DFT results

orthorhombic antimony triselenide, two-dimensional (2D) nanosheet, 1 layer / LDA / cleavage energy: 0.4 J m-2
molybdite (molybdenum(VI) oxide), palladium incorporated on the molybdenum sublattice, 12.5% Pd / r2SCAN+rVV10 / total spin moment per cell: 2 Bohr magnetons / largest local magnetic moment (spin contribution): 0.845 Bohr magnetons
tetragonal Ba-Ca-Pt compound BaCaPt (100) [P4/nmm, #129], 9.4 Å film / r2SCAN+rVV10 / density of states N(E) averaged over approximately EF ± 0.2 eV: 0.482 states/eV per atom
orthorhombic Ti-Ni-Al compound Ti₅Ni₆Al [Immm, #71] / r²SCAN / lattice parameter a: 4.066 angstrom / lattice parameter b: 6.385 angstrom / unit-cell parameter c: 12.05 angstrom / mass density: 6.566 g/cc / average nearest-neighbor distance ⟨dNN⟩: 2.519 angstrom / mean interatomic distance between nickel and its 13 nearest neighbouring atoms: 2.690 angstrom
trigonal ordered In₀.₆₂₅Ga₀.₃₇₅Se₀.₅S₀.₅ [P3m1, #156], neutral indium vacancy (site 1 of 5), 48-atom cell, from the pure elements / MACE-MPA-0+D3(BJ) (machine-learned potential) / E_f: 2.0 eV
monoclinic calcium niobium nitride (Ca₂NbN₃) [C2/c, #15] / r²SCAN / conduction-band effective mass: 0.54 m_0
MgSc2Se [R-3m], (11-20) surface, 9.0 Å film / r2SCAN+D3(BJ)-ATM / electron work function: 3.2 eV
rhombohedral YC₃O₆H₃ [R3m, #160], neutral hydrogen vacancy, 26-atom cell, from the pure elements / PET-OMat-S (machine-learned potential) / E_f: 2.0 eV
orthorhombic tantalum nickel telluride (TaNi₂Te₂) [Pnma, #62], two-dimensional (2D) nanosheet, 1 layer / HSE12s / density of states N(E) averaged over approximately EF ± 0.2 eV: 0.320 states/eV per atom
In5N3P2 [Cm], Hg substituting for In (site 3 of 5), 1 in 15 / PET-MAD-S 1.6 (machine-learned potential) / energy of substitution: 1.3 eV
monoclinic strontium calcium oxide (Sr₅CaO₆) [C2/m, #12] / rigid-ion Morse (force field) (remark: without LO-TO splitting) / highest-frequency Γ mode without LO–TO splitting: 479 cm⁻¹
tetragonal Pd-In compound Pd₇In (100) [I4/mmm, #139], 7.8 Å film / HSE06 (remark: doubtful: it includes the strain energy of another functional's geometry) / surface energy γ: 1.4 J m-2
Heusler GaCo₂Fe / OFR2 / magnetization M: 1.3 μB per atom [expt.: saturation moment per atom = 1.29 μB (at 4.2 or 5 K)]
orthorhombic Sc-Ir-Cu compound Sc₃Ir₂Cu (100) [Cmmm, #65], 9.1 Å film / r2SCAN+SOC (remark: doubtful: it includes the strain energy of another functional's geometry) / surface energy γ: 1.6 J m-2
orthorhombic GaCdNO (110) [Pca2₁, #29], 8.9 Å film / r²SCAN / conduction band minimum below the vacuum level: 4.4 eV
Sc8CN3 [R-3m], Hf substituting for Sc (next to 3 N), 1 in 16 / r²SCAN / density of states N(E) averaged over approximately EF ± 0.4 eV: 0.593 states/eV per atom